{"compound": "reaction Ru(cod)(CO)3* + O* → Ru(cod)(CO)2* + CO2* on Ru(0001)", "system": "cod: 1,5-cyclooctadiene", "method": "RPBE//rev-vdW-DF2", "remark": "this method puts whole depositions too far uphill; a ligand is bound by another atom than usual", "reaction energy at infinite separation of the adsorbed species [eV]": 0.70}
{"compound": "a-SiO2 with an OH site density of 4.1 sites/nm²", "system": "reaction [C4H9O3P]H* + Hf(NEtMe)4 → [C4H9O3P]Hf(NEtMe)3* + HNEtMe (Hf(NEtMe)4 = tetrakis(ethylmethylamido)hafnium) at a full inhibitor layer of butylphosphonic acid (bound by BuPO3H2 + OH* → PC4H10O3* + H2O; 3.4 per nm²), 1.45 nm² supercell", "method": "ωB97M-V//r2SCAN+rVV10", "remark": "not checked against measurements; a chelated product may be lower; one patch of a glass that a learned potential made; the slab has a lower form", "reaction energy from the separated reactants to the adsorbed products [eV]": -2.56, "net reaction energy with reactants and products at infinite separation [eV]": -1.97}
{"compound": "bare Mo(110) slab", "system": "reaction MoO2Cl2 → MoO2Cl* + Cl* at a full inhibitor layer of hexafluoroacetylacetone (enol) (bound by Hhfac → C5HO2F6* + ½ H2; 2.6 per nm²), 1.54 nm² supercell", "method": "r2SCAN+rVV10", "remark": "not checked against measurements; other bonds change too", "reaction energy from the separated reactants to the adsorbed products [eV]": -3.09}
{"compound": "reaction Ir(MeCp)(chd)* → Ir(cyclo[CH2CHCHCHCHCH])(MeCp)* + H* on Ir(111)", "system": "chd: 1,3-cyclohexadiene", "method": "optB88-vdW//rev-vdW-DF2", "remark": "this method puts whole depositions too far uphill", "reaction energy at infinite separation of the adsorbed species [eV]": -2.60}
{"compound": "amorphous Si3N4 with 4.3 NH2 and 4.3 NH per 100 Å² of surface", "system": "reaction N-H* + GeCl4 → N-GeCl3* + HCl, 1.16 nm² supercell", "method": "HSE06-D3(BJ)//r2SCAN+rVV10", "remark": "not checked against measurements; its edge-sharing tetrahedra may be unusually reactive; one patch of a glass that a learned potential made; the adsorbed by-product has given its proton to another atom; the slab has a lower form", "reaction energy from the separated reactants to the adsorbed products [eV]": -0.70, "byproduct desorption energy, E_des [eV]": 0.43}
{"compound": "amorphous HfO2 with 6.7 OH per nm²", "system": "reaction O-H* + HfCp2Cl2 → O-Hf(C5H5)2Cl* + HCl (HfCp2Cl2 = dichlorobis(cyclopentadienyl)hafnium), 1.19 nm² cell", "method": "r2SCAN+rVV10", "remark": "not checked against measurements; one patch of a glass that a learned potential made", "reaction energy from the separated reactants to the adsorbed products [eV]": -0.78, "net reaction energy with reactants and products at infinite separation [eV]": -0.27, "byproduct desorption energy, E_des [eV]": 0.51}